Calculated properties

With r2SCAN+U, we obtain for CaLaMnNbO6 (Pc) a zz component of the Ca electric-field-gradient tensor in its principal axis system of 3.85 ×10²¹ V/m², an electric field gradient asymmetry η at the calcium nucleus of 0.97, an abs(C_Q) for Ca of 3.80 MHz, a highest NQR transition frequency for Ca of 0.731 MHz, a zz component of the La electric-field-gradient tensor in its principal axis system of 20.2 ×10²¹ V/m² and an electric field gradient asymmetry η at the lanthanum nucleus of 0.73.
Calculations on LaMnInS3 (P21/m) with r2SCAN+rVV10 yield a zz component of the La electric-field-gradient tensor in its principal axis system of -6.63 ×10²¹ V/m², an electric field gradient asymmetry η at the lanthanum nucleus of 0.21, an abs(C_Q) for La of 33.0 MHz, a highest NQR transition frequency for La of 7.05 MHz, a zz component of the Mn electric-field-gradient tensor in its principal axis system of 4.31 ×10²¹ V/m² and an electric field gradient asymmetry η at the manganese nucleus of 0.77.
Calculations on calcium lanthanum neptunium nitride (Ca₂La₃NpN₆) (P1̄) with r²SCAN yield a zz component of the Ca electric-field-gradient tensor in its principal axis system of -1.34 ×10²¹ V/m², an electric field gradient asymmetry η at the calcium nucleus of 0.88, an abs(C_Q) for Ca of 1.32 MHz and a highest NQR transition frequency for Ca of 0.260 MHz.
With r²SCAN, we obtain for RhTeS (P21/c) a zz component of the Rh electric-field-gradient tensor in its principal axis system of 4.54 ×10²¹ V/m², an electric field gradient asymmetry η at the rhodium nucleus of 0.54, a zz component of the Te electric-field-gradient tensor in its principal axis system of 27.6 ×10²¹ V/m², an electric field gradient asymmetry η at the tellurium nucleus of 0.61, a zz component of the S electric-field-gradient tensor in its principal axis system of 5.43 ×10²¹ V/m² and an electric field gradient asymmetry η at the sulfur nucleus of 0.53.
With r²SCAN, we obtain for intermetallic Pt₂MnAl (P4/mmm) a zz component of the Mn electric-field-gradient tensor in its principal axis system of -3.22 ×10²¹ V/m², an electric field gradient asymmetry η at the manganese nucleus of 0.00, an abs(C_Q) for Mn of 25.7 MHz, a highest NQR transition frequency for Mn of 7.72 MHz and a zz component of the Al electric-field-gradient tensor in its principal axis system of 0.01 ×10²¹ V/m².
Calculations on Cs2RbFeCl6 (Fm-3m) with r2SCAN+U+rVV10 yield a zz component of the Cs electric-field-gradient tensor in its principal axis system of 0.00 ×10²¹ V/m², a zz component of the Rb electric-field-gradient tensor in its principal axis system of 0.03 ×10²¹ V/m², an electric field gradient asymmetry η at the rubidium nucleus of 0.00, an abs(C_Q) for Rb of 0.097 MHz, a highest NQR transition frequency for Rb of 0.048 MHz and a zz component of the Fe electric-field-gradient tensor in its principal axis system of 0.00 ×10²¹ V/m².
Calculations on intermetallic Ir₈Pd (I4/mmm) with r²SCAN yield a zz component of the Pd electric-field-gradient tensor in its principal axis system of -0.67 ×10²¹ V/m², an electric field gradient asymmetry η at the palladium nucleus of 0.00, an abs(C_Q) for Pd of 10.7 MHz and a highest NQR transition frequency for Pd of 3.21 MHz.
With r2SCAN+rVV10, we obtain for cadmium fluoride (CdF₄) (C2/m) a zz component of the Cd electric-field-gradient tensor in its principal axis system of 12.0 ×10²¹ V/m² and an electric field gradient asymmetry η at the cadmium nucleus of 0.04.
Calculations on Ti2Cu2In (P4/mbm) with r²SCAN yield a zz component of the Ti electric-field-gradient tensor in its principal axis system of 4.58 ×10²¹ V/m², an electric field gradient asymmetry η at the titanium nucleus of 0.08, an abs(C_Q) for Ti of 27.4 MHz, a highest NQR transition frequency for Ti of 5.86 MHz, a zz component of the Cu electric-field-gradient tensor in its principal axis system of 2.57 ×10²¹ V/m² and an electric field gradient asymmetry η at the copper nucleus of 0.18.
With r²SCAN, we obtain for intermetallic BaPtCuGa (R3m) a zz component of the Ba electric-field-gradient tensor in its principal axis system of -17.8 ×10²¹ V/m², an electric field gradient asymmetry η at the barium nucleus of 0.00, an abs(C_Q) for Ba of 102 MHz, a highest NQR transition frequency for Ba of 50.9 MHz, a zz component of the Cu electric-field-gradient tensor in its principal axis system of 6.98 ×10²¹ V/m² and an electric field gradient asymmetry η at the copper nucleus of 0.00.
Calculations on sodium vanadium chloride (Na₂VCl₆) (P2₁/c) with r2SCAN+U yield a zz component of the Na electric-field-gradient tensor in its principal axis system of 0.41 ×10²¹ V/m², an electric field gradient asymmetry η at the sodium nucleus of 0.47, an abs(C_Q) for Na of 1.03 MHz, a highest NQR transition frequency for Na of 0.534 MHz, a zz component of the V electric-field-gradient tensor in its principal axis system of 9.18 ×10²¹ V/m² and an electric field gradient asymmetry η at the vanadium nucleus of 0.25.
Calculations on K2AmF7 (C2/c) with r²SCAN yield a zz component of the K electric-field-gradient tensor in its principal axis system of 1.10 ×10²¹ V/m², an electric field gradient asymmetry η at the potassium nucleus of 0.96, an abs(C_Q) for K of 1.60 MHz and a highest NQR transition frequency for K of 0.916 MHz.
Calculations on MgSb₂F₁₂ (P1̄) with r2SCAN+rVV10 yield a zz component of the Mg electric-field-gradient tensor in its principal axis system of -0.35 ×10²¹ V/m², an electric field gradient asymmetry η at the magnesium nucleus of 0.73, an abs(C_Q) for Mg of 1.68 MHz, a highest NQR transition frequency for Mg of 0.466 MHz, a zz component of the Sb electric-field-gradient tensor in its principal axis system of 5.31 ×10²¹ V/m² and an electric field gradient asymmetry η at the antimony nucleus of 0.22.
Calculations on praseodymium rhodium silicide (PrRh₂Si₂) (I4/mmm) with r²SCAN yield a zz component of the Rh electric-field-gradient tensor in its principal axis system of -2.66 ×10²¹ V/m², an electric field gradient asymmetry η at the rhodium nucleus of 0.00, a zz component of the Si electric-field-gradient tensor in its principal axis system of 1.78 ×10²¹ V/m² and an electric field gradient asymmetry η at the silicon nucleus of 0.00.
Calculations on UBrCl₂ (Cmcm) with r2SCAN+rVV10 yield a zz component of the Br electric-field-gradient tensor in its principal axis system of -16.5 ×10²¹ V/m², an electric field gradient asymmetry η at the bromine nucleus of 0.51, an abs(C_Q) for Br of 123 MHz, a highest NQR transition frequency for Br of 64.1 MHz, a zz component of the Cl electric-field-gradient tensor in its principal axis system of -4.97 ×10²¹ V/m² and an electric field gradient asymmetry η at the chlorine nucleus of 0.45.
Calculations on Y6AsTe2Se3 (C2/m) with r2SCAN+rVV10 yield a zz component of the As electric-field-gradient tensor in its principal axis system of 1.26 ×10²¹ V/m², an electric field gradient asymmetry η at the arsenic nucleus of 0.60, an abs(C_Q) for As of 9.45 MHz, a highest NQR transition frequency for As of 5.00 MHz, a zz component of the Te electric-field-gradient tensor in its principal axis system of 1.38 ×10²¹ V/m² and an electric field gradient asymmetry η at the tellurium nucleus of 0.76.